DFT results

Ta₂O₅ in Pmmn, (100) surface plane, film thickness 5.8 Å by PBEsol → VBM depth below vacuum 6.11 eV
rutile MgF₂, (100) surface plane, film thickness 9.4 Å by HSE06@PBE → VBM depth below vacuum 11.35 eV
CuPt-ordered Ga₂PAs in R3m, (11-20) surface plane, film thickness 7.8 Å by HSE06@PBE → VBM depth below vacuum 5.49 eV
Al₂AsBi in P3m1, (11-20) surface plane, film thickness 6.4 Å by LAK → VBM depth below vacuum 4.77 eV
Al₂NP in R3m, (11-20) surface plane, film thickness 6.9 Å by PBEsol → VBM depth below vacuum 5.27 eV
YNa₃Cl₆ in R-3, (11-20) surface plane, film thickness 7.0 Å by HSE06@PBE → VBM depth below vacuum 8.16 eV
BiNa₃ in Fm-3m, (110) surface plane, film thickness 10.8 Å by r2SCAN → VBM depth below vacuum 3.32 eV
Al₂InBSb₄ in R3m, (11-20) surface plane, film thickness 8.4 Å by PBE → VBM depth below vacuum 4.62 eV
SnZrN₂Cl₂ in C2/m, two-dimensional (2D) nanosheet, 1-layer by PBE+D3(BJ) → VBM depth below vacuum 7.07 eV
CuAlO2 in Pna21, (100) surface, 5.2 Å film by PBEsol → VBM depth below vacuum 4.68 eV
α-alane (AlH₃), (11-20) surface plane, film thickness 6.7 Å by PBE → VBM depth below vacuum 6.50 eV
Pb5S4Se in R-3m, (11-20) surface, 4.3 Å film by PBE → VBM depth below vacuum 4.81 eV
wurtzite InN, (10-10) surface plane, film thickness 6.1 Å by LDA → VBM depth below vacuum 5.51 eV
Ga₅InP₆ in Cm, (010) surface plane, film thickness 17.5 Å by PBEsol → VBM depth below vacuum 5.30 eV
alpha-quartz SiO₂, (0001) surface plane, film thickness 7.3 Å by PBEsol → VBM depth below vacuum 8.50 eV; vs experiment: SiO2 (amorphous): ionisation energy 9.4 eV
HfSi₂C₃ in Cmc2₁, (110) surface plane, film thickness 14.9 Å by HSEsol → VBM depth below vacuum 4.12 eV